{"compound": "CsAuSb", "space_group": "P63/mmc", "method": "r²SCAN", "modulus of elasticity in shear [GPa]": 12, "E-modulus [GPa]": 32}
{"compound": "Tb2Ti2O5S2", "space_group": "#139", "method": "GGA-PBE", "incompressibility [GPa]": 133}